Computed values

[PET-OMAD-S+D3(BJ) (machine-learned potential)] Al2SeS [P3m1], +4.5% biaxial strain in the (0001) plane: ΔE vs. the undeformed cell = 29.53 meV/atom, mean in-plane stress (negative in compression) = 4.495 GPa